DFT results

crystal; case; method; remark; result
a-SiO2 (4.1 OH/nm²); loss peak (mostly the antisymmetric C-H stretch of CH3 bonded to N) in the infrared difference spectrum (after less before, reacting groups only, field normal to the surface, 20 cm-1 line width) of the step O-H* + O-Hf(C5H5)(NMe2)2* → (O)2Hf(C5H5)(NMe2)* + HNMe2 (earlier: HfCp(NMe2)3 binds at O-H and loses NMe2 as HNMe2), cell area 1.5 nm²; r2SCAN+rVV10; "not checked against measurements; one small patch, and a learned potential made the glass; the product may have lower forms"; IR int. loss (normalized per cell, height-matched single line) 8.1 km/mol
amorphous InGaZnO4 (cooled at 3 K/ps); "Ga atom (bonded to 4 O; 3.86 Å from the defect) at an O vacancy (charge 0; the missing O was bonded to 2 In and 1 Zn; nearest metals Zn at 1.6 Å, In at 1.9 Å, In at 1.9 Å, Ga at 3.3 Å and Zn at 3.6 Å)"; LAK on r2SCAN geometries; "such values missed their lab check; a learned potential made the glass"; gallium-71 quadrupolar coupling C_Q 11.8 MHz